Simulation summary

## the reaction N2H4* → 2 NH2* on Mo(321) precovered with 9.0 CO per nm², 1.11 nm² cell
optB88-vdW//rev-vdW-DF2 results
remark: the same calculation in rev-vdW-DF2 missed its lab check on clean surfaces' barriers; the layer has a lower arrangement that the search missed; counts from the reactant's rearranged layer; the search may have missed a lower arrangement of the layer
ETS(covered) − ETS(clean), both relative to the gas phase: -0.24 eV

## the reaction Ta(CH3)3Cl2* → Ta(CH3)3Cl* + Cl* on Al-terminated Al3Ta(110) precovered with 7.2 CH3 per nm², 1.4 nm² cell
optB88-vdW//rev-vdW-DF2 results
remark: the same calculation in rev-vdW-DF2 missed its lab check on clean surfaces' barriers; the layer has a lower arrangement that the search missed; only an estimate, as no saddle converged; it binds differently on the clean surface
ETS(covered) − ETS(clean), both relative to the gas phase: 1.67 eV

## elementary step Ru(CO)4* → Ru(CO)3* + CO* on Ru/Si-terminated RuSi(110) in the CsCl structure, precovered with 14.4 Si nm⁻², surface cell area 0.97 nm²
optB88-vdW//rev-vdW-DF2 results
remark: the same calculation in rev-vdW-DF2 missed its lab check on clean surfaces' barriers; the clean surface's value is doubtful
ETS(covered) − ETS(clean), both relative to the gas phase: 1.13 eV

## SiH3CH3* → CH3* + SiH3* on I-precovered, Si-terminated Mo3Si(110) (5.9 I/nm²), surface cell area 1.35 nm²
optB88-vdW//rev-vdW-DF2 results
remark: the same calculation in rev-vdW-DF2 missed its lab check on clean surfaces' barriers; the layer rearranges into a higher form than its reference, and a lower one may exist; it binds differently on the clean surface
ETS(covered) − ETS(clean), both relative to the gas phase: 1.85 eV